Calculated properties

Calculations on indium silver phosphide (In2AgP) (#63) with MS-PBEl yield a calculated band gap of 0.0 eV.

Calculations on Ga2Al3NP4 (#160) with GGA-PBEsol yield a formation energy per atom of -0.5 eV/atom.

Calculations on the Ni-Cu-Al compound Ni2CuAl3 (#156) with r²SCAN yield a DOS near EF (about ±0.2 eV) of 0.423 states/eV per atom, a GH of 59.72 GPa, a modulus of elasticity (Hill average) of 156.6 GPa, an elastic stiffness coefficient c11 of 207.7 GPa, an elastic stiffness coefficient c12 of 108.8 GPa and an elastic stiffness coefficient c13 of 78.54 GPa.

Calculations on the Y-Au-Zn compound YAuZn4 (#216) with WC yield a DOS near EF (about ±0.2 eV) of 0.537 states/eV per atom.

With r²SCAN, we obtain for MgLi2SiTe4 (I-42m) a hole conductivity effective mass (directional harmonic mean) of 0.989 mₑ, a GH of 12.29 GPa, a modulus of elasticity (Hill average) of 32.32 GPa, an elastic stiffness coefficient c11 of 43.25 GPa and an elastic stiffness coefficient c12 of 28.13 GPa.

Calculations on SrHOCl (P63mc) with SevenNet-l3i5 (machine-learned potential) yield a formation energy per atom of -2.1 eV/atom.

With WC, we obtain for TiNb3CrN5 (Imm2) a net magnetization of 0.2 μB/atom.

With r2SCAN+D3(BJ), we obtain for NbPt3Se6Te2 (#156) (remark: doubtful) a cell length c of 22.20 Å.